Crystal	Symmetry	Case	Method	Remark	Result
am-In2O3	-	hydroxyl's O at interstitial H (charge +1)	r²SCAN ΔSCF	a learned potential made the glass; without the cell's charged background, about 0.2 eV higher per unit of positive charge; some sites aren't minima in HSE06; some sites include a lasting rearrangement of the glass	site-averaged O 1s CLS (29 sites, site BE minus mean O BE in the defect-free film) 1.62 eV; O 1s binding energy minus its mean over O atoms in the defect-free film, lowest of 29 sites 0.90 eV; highest of 29 site-resolved oxygen 1s binding-energy shifts, with the oxygen mean in the defect-free film taken as zero 2.38 eV; avg. ΔBE(O 1s) (6 sites bonded to 2 In, vs. mean O BE of the defect-free film) 1.35 eV; avg. ΔBE(O 1s) (22 sites bonded to 3 In, vs. mean O BE of the defect-free film) 1.70 eV
amorphous SiO2 with 4.1 OH per nm²	-	band of the Mo-Cl stretch of Cl bonded to Mo (mixed with the Mo-O stretch of OH bonded to Mo and Si; 2 modes per cell) at the reacting site before the step O-H* + O-MoCl4* → (O)2MoCl3* + HCl (earlier: MoCl5 binds at O-H and loses Cl as HCl), 1.5 nm² cell	r²SCAN+rVV10	one small patch, and a learned potential made the glass	bond length averaged over the stretching bonds 2.240 angstrom; Cartesian harmonic force constant k coupling the two atoms along their bond 14.6 eV/Å²
bare β-Mo2N(001)	-	ordered monolayer of the amine C8H19N (R-NH2 → RNH2*, R = octyl), Γ = 5.54 molecules nm⁻², 1/cell	BEEF-vdW on rev-vdW-DF2 geometries	not checked against measurements; r2SCAN+rVV10's magnetism here may be an artefact	bare-substrate work function 4.06 eV
amorphous indium gallium zinc oxide with an atomic ratio of In:Ga:Zn = 2:1:1	-	Ga atom (bonded to 4 O; 3.22 Å from the defect) at an O vacancy with one H 2.1 Å away (charge -1; as H on metal; the missing O was bonded to 2 In and 1 Ga; the metals nearest to the vacant site are Ga at 1.5 Å, In at 1.7 Å, In at 2.3 Å, Ga at 3.8 Å and In at 3.9 Å)	DFT-r2SCAN	not checked against measurements; a learned potential made the glass; metals trap two of the electrons, and in HSE06 such forms are almost never as stable as charge +1; without the cell's charged background, about 0.2 eV higher per unit of positive charge; with the core hole its sign may differ	initial-state Ga 1s core-level binding energy shift relative to the Ga average in the defect-free film -0.23 eV; Ga 1s BE shift (initial state only, same atom, defective minus pristine) -0.12 eV
cubic GaAs	F-43m, cubic	Li interstitial at the As core of the perfect 60° dislocation, Burgers vector 1/2⟨110⟩, line along ⟨110⟩, glide plane (111), core structure: glide set, with a 5/7 ring and a single period, one defect per 16.0 Å of line	DFT-r2SCAN	this method missed its lab check in Si; includes the potential of a charged line, which depends on the cell	defect–dislocation interaction energy at defect charge q = +1, with attraction counted as positive 0.65 eV
(100)-(2×1) Si0.5Ge0.5 with one H on each dimer atom	-	etch step F2(g) → 2 F (together on the site's own Si), with the surface's Ge-Si and Si-H parted, and Ge-H formed (the first reaction of F2 near the Si-Ge dimer bond of (*Ge)2(*GeH)SiH), near the site: one Ge atom starts bonded to H at 1.54, Si at 2.40, Si at 2.41, Si at 2.44 Å, 1.22 nm² cell	RPBE//r²SCAN+rVV10	not checked against measurements; one random arrangement of the alloy; other bonds change too	energy of reaction, separated reactants to product -6.42 eV
octafluorocyclobutane adsorbed on Ge(100)-(2×1), with one OH and one H on each dimer, and every OH on the same side of the row	-	coverage 0.78 per nm², intact	ωB97M-V//r²SCAN+rVV10	not checked against measurements	binding energy to the surface (negative if bound) -0.44 eV
indium zinc oxide (amorphous, 2 In per 1 Zn)	-	Zn atom (bonded to 4 O; 3.00 Å from the defect) at interstitial H (charge -1; as H on metal; nearest metals Zn at 1.6 Å, Zn at 2.2 Å, Zn at 2.7 Å, In at 2.8 Å and Zn at 3.0 Å)	DFT-r2SCAN	such values missed their lab check; a learned potential made the glass; usually not the lowest form at this charge; includes a lasting rearrangement of the glass	⁶⁷Zn C_Q 22.6 MHz; EFG tensor asymmetry 0.34
Sn6 cluster on defective freestanding 1L-MoS2, with 1 of every 16 top-face S atoms missing	-	lowest total energy among the structures sampled, no cluster-surface reaction	HSE06+D3(BJ)//r²SCAN+rVV10	the same calculation in r2SCAN+rVV10 missed its lab check; each separated part has a vacancy of its own	average adatom–adatom binding energy per atom of the cluster, isolated-adatom reference (positive = attractive) -0.71 eV; energy to split into supported clusters of 4 and 2 atoms -0.70 eV
the reaction Cu(acac)2(g) + 5/2 [AlH(CH3)2]2(g) → CuAl(s) + 2 Al(acac)(CH3)2(g) + 2 Al(CH3)3(g) + 5/2 H2(g)	-	acac: acetylacetonate	ωB97M(2) with measured sublimation enthalpies and rev-vdW-DF2's formation energy of the solid	the same calculation in ωB97M-V missed its lab check	reaction enthalpy at 298 K -4.06 eV
indium zinc oxide (amorphous, 1 In per 5 Zn)	-	O atom (bonded to 1 In and 3 Zn; 3.83 Å from the defect) at interstitial H (charge +1; as a hydroxyl; nearest metals Zn at 2.4 Å, Zn at 2.4 Å, Zn at 2.5 Å, Zn at 2.6 Å and Zn at 2.7 Å)	DFT-r2SCAN	not checked against measurements; a learned potential made the glass; includes a lasting rearrangement of the glass; without the cell's charged background, about 0.2 eV higher per unit of positive charge; with the core hole its sign may differ	initial-state O 1s core-level binding energy shift relative to the O average in the defect-free film 0.05 eV; O 1s BE shift (initial state only, same atom, defective minus pristine) -0.09 eV
transition state of the gas-phase ligand exchange TiCpCl3 + AlCl3 → TiCl4 + AlCpCl2	-	S = 0 pathway	ωB97X-D3(BJ)	-	incipient Al–C bond distance 2.15 angstrom; forming-bond Al-C Mayer BO 0.58
reactant complex of the gas-phase abstraction Rh(cod)Cp + Br → Rh(cyclo[CH2CH2CHCHCH2CHCHCH])Cp + HBr	-	doublet; cod: 1,5-cyclooctadiene	ωB97X-D3(BJ)	-	scissile C–H bond distance 1.10 angstrom; C-H MBO (bond broken on reaction) 0.92; Br–H distance (bond formed in the reaction) 2.78 angstrom; Br-H Mayer bond order (bond formed by the reaction) 0.00
slab model of the orthorhombic Pca21 Hf0.5Zr0.5O2 (100) surface (free-standing, 6 cation layers)	-	polar axis c, Hf and Zr in alternate planes, 1×2 cell, bare, doped with 1 Ce for Hf per 51 Å² cell, dopants in the outermost cation layer at the face with the lower vacuum level before doping	r²SCAN+rVV10	not checked against measurements; the doped film is only metastable; includes a lasting rearrangement of the host	average effective coordination number (ECN) of cerium atoms 4.5; average bond length around cerium 2.174 angstrom; average net Bader charge per Ce atom 2.34 e; mean change of the bond vectors well away from the dopants 0.01 angstrom
aqueous conversion of [Ti(C2O4)(H2O)4]⁺ (octahedral, doublet, ligand bound by 2 carboxyl O) to [Ti(C2O4)(H2O)5]⁺ (pentagonal bipyramidal, doublet, ligand bound by 2 carboxyl O)	-	balanced by liquid water; ligand, in any protonation state: oxalate	PBE0-D3(BJ)/SMD//B3LYP-D4 with no outer waters	not checked against measurements	ΔG° at 25 °C 16.2 kJ/mol
α-Al2O3	R-3c, rhombohedral	Al-site Na, charge 0, spin 1, about C1 symmetry, nucleus: O with 3 Al at 1.87 to 1.96 Å and 1 Na at 2.11 Å, with the most spin, mean of 2 alike	DFT-HSE06	-	isotropic hyperfine parameter a for ¹⁷O -25.1 MHz; axial component of the ¹⁷O hyperfine tensor, (A∥ − A_iso)/2 -51.3 MHz; quadrupolar coupling constant χ of oxygen-17 -10.5 MHz; asymmetry parameter of the electric-field-gradient (EFG) tensor 0.22; atomic spin population (Voronoi partitioning) 0.630 electrons; spin-up minus spin-down s occupation in the atom's PAW sphere 0.011 electrons
reaction ZrF4* + AlI2* → AlFI2* + ZrF3* on Al-terminated D023-ZrAl3(110)	-	-	harmonic transition-state theory on r²SCAN+rVV10//rev-vdW-DF2	the same calculation in rev-vdW-DF2 missed its lab check on barriers	log10 of the forward rate constant in site⁻¹ s⁻¹ at 200 °C and unit coverages 3.9; log10 of the forward rate constant in site⁻¹ s⁻¹ at 300 °C and unit coverages 5.6; log10 of the forward rate constant in site⁻¹ s⁻¹ at 400 °C and unit coverages 6.8; log10 of the backward rate constant in site⁻¹ s⁻¹ at 300 °C and unit coverages 9.7
complex formation in water (C6H5O3⁻ + [Ce(H2O)8]³⁺ ⇌ [Ce(C6H5O3)(H2O)6]²⁺ + 2 H2O)	-	ligand, in any protonation state: maltolate	PBE0-D3(BJ)/SMD//B3LYP-D4 with 12 explicit outer waters	the same calculation in ωB97M-V/SMD missed its lab check; the method's mean absolute error on like measurements is 3.3 log units	log10 K_assoc at T = 25 °C 10.6
hydroxylated monoclinic-phase HfO2(-111) at 2.3 terminal plus 2.3 bridging OH per nm²	-	reaction O-H* + ZrI4 → O-ZrI3* + HI (first ligand exchange), calculated in a cell of 1.31 square nanometers	r²SCAN+rVV10	-	slab HOMO energy vs. vacuum before reaction -7.02 eV; energy of the slab's lowest unoccupied state relative to the vacuum level before reaction -2.18 eV
GaMe3 adsorbed on InP(100)-(2×2), ending in P dimers with one H each	-	coverage 0.72 per nm², reacted: split into GaC2H6 (on P) and CH3 (on P), 1 Ga-C bond opened	HSE06-D3//r²SCAN+rVV10	not checked against measurements; other products may be lower	adsorption energy with surface reaction, referenced to the gas-phase molecule (exothermic negative) -2.25 eV
ZrCp(NMe2)3 adsorbed on bare In0.5Ga0.5As(110)	-	coverage 0.51 per nm², intact	r²SCAN+rVV10	the alloy is an ordered stand-in	min. d(Zr–As), adsorbate Zr to surface As 3.16 angstrom; min. d(N–Ga), adsorbate N to surface Ga 2.02 angstrom; largest change in Zr-N bond length on adsorption 0.332 angstrom; largest change in Zr-C bond length on adsorption -0.042 angstrom; largest change in C-N bond length on adsorption 0.027 angstrom
gas-phase ion-pair formation e⁻ + Ru(CO)(tBu-dad) → Ru(CO)⁺ + tBu-dad⁻ + e⁻	-	tBu-dad: 1,4-di-tert-butyl-1,4-diazabutadiene	PBE0-D3(BJ)//ωB97X-D3(BJ)	not checked against measurements; a ground state's spin is unsure	Eth (thermochemical, 0 K) 10.05 eV
Nb solute at the Σ3 (112)[1-10] STGB in fcc Rh	-	1 solute atom per 0.71 nm²	DFT-PBEsol	only its sign in r2SCAN was checked against measurements	ΔW_sep per solute atom (Rice-Wang), solute at the most stable site of either fracture surface, negative for embrittlement -0.29 eV
anatase TiO2	-	Ti-site Mn, +1 charge state, spin-2, near-Cs symmetry	DD-PBE0 on HSE06 geometries	a lower, rearranged state exists; a state with opposed spins is lower; the ground state is unsure	combined contribution of all manganese atoms to the net spin magnetisation 2.77 electrons; combined contribution of all oxygen atoms to the net spin magnetisation 1.22 electrons; combined contribution of all titanium atoms to the net spin magnetisation 0.01 electrons
wurtzite-type GaN with beryllium substituted on 4.17% and silicon on 4.17% of the cation sites	-	unstressed, disorder represented by a single Ga44Be2Si2N48 quasirandom cell	r²SCAN+rVV10	not checked against measurements	unit-cell dimension a 3.153 angstrom; c 5.135 angstrom
scission of surface-bound SiH(CH3)3 into surface-bound SiH(CH3)2 and CH3 on Mo(110) predosed with I to 5.3 atoms/nm²	-	1.12 nm² of surface per periodic cell	harmonic transition-state theory on RPBE//rev-vdW-DF2	the barrier may be too high, as the path starts above the reactants' lowest state; the layer rearranges into a higher form than its reference, and a lower one may exist; only an estimate, as no saddle converged; may be too fast, as any rise to the separated fragments isn't counted	base-10 logarithm of the reaction probability per incident gas molecule at 300 °C, if not blocked by the layer -29.5
gaseous SeCl4	-	name: selenium tetrachloride	binary-encounter-Bethe (BEB) theory on G0W0 levels//ωB97X-D3(BJ)	not checked against measurements	total electron impact ionisation cross-section at 100 eV 16.9 Å²; total electron impact ionisation cross-section at 200 eV 12.9 Å²; total electron impact ionisation cross-section at 500 eV 7.30 Å²; total electron impact ionisation cross-section at 1000 eV 4.35 Å²
rhombohedral ZnInGaO4	R3m, rhombohedral	In-site B, ordered supercell, q = +3, 1 unpaired electron, off-site B, no phonon–carrier scattering, 1×10²⁰ cm⁻³, direction-averaged	HSE06 (partly with r²SCAN force constants) + T-matrix and Boltzmann transport	the same calculation in r2SCAN missed its lab check on dopants that give free carriers; the defect's scattering is probably a little low; leaves out scattering by the defect's spin or reorientation; the real, disordered material conducts heat much less well	phononic thermal conductivity kph at 200 K 22.9 W/mK; phononic thermal conductivity kph at 400 K 12.1 W/mK; phononic thermal conductivity kph at 600 K 8.36 W/mK
gaseous Fe(OAc)3	-	name: tris(acetato)iron	ωB97M-V without VV10//ωB97X-D3(BJ)	not checked against measurements	α_iso (static, electronic) 18.0 Å^3
amorphous indium gallium zinc oxide with an atomic ratio of In:Ga:Zn = 2:1:3	-	O atom (neighbours Zn at 1.94 Å (which has 4 O), Zn at 1.97 Å (4 O), In at 2.08 Å (5 O), Zn at 2.47 Å (5 O); 3.86 Å from the defect) at an O vacancy (charge +2; the missing O was bonded to 1 In and 3 Zn; nearest metals Zn at 1.9 Å, Zn at 2.1 Å, In at 2.5 Å, Zn at 2.6 Å and Zn at 3.1 Å), 1 eV smearing, energy calibration from the experimental ZnO peak position	r²SCAN with half a core hole	not checked against measurements; a learned potential made the glass	absolute height of the 1st of 2 peaks in the oxygen K-edge absorption spectrum 1.04 Mb; maximum cross-section σ_max of O K-edge absorption peak 2 of 2 0.84 Mb
clean ZrN(100)	-	etch step *Zr + *NH2 + HCl(g) → *Zr-Cl + NH3(g) (HCl turning NH2 into NH3; once the site has reacted with 2 HCl), simulation cell with a 1.36 nm² cross-section parallel to the surface	rev-vdW-DF2//r²SCAN+rVV10	not checked against measurements; a better way to the gas may need less	desorption energy of the product molecule 1.40 eV
monoclinic ZrO2	-	Ge_i migration, path: the lowest for long-range travel within one plane, charge 0	DFT-r2SCAN	a rival form or path lies close; not checked against measurements	lowest principal value of the elastic dipole difference, saddle point minus orientation-averaged ground state (positive = expansive) -1.8 eV; second-largest eigenvalue of the migration dipole tensor P_sad − ⟨Pgs⟩, ground state averaged over its orientations, positive sign for dilation 5.0 eV; ΔP_max, largest principal elastic dipole of the transition state after subtracting the orientation-averaged ground-state dipole (positive for dilatation of the crystal) 27.5 eV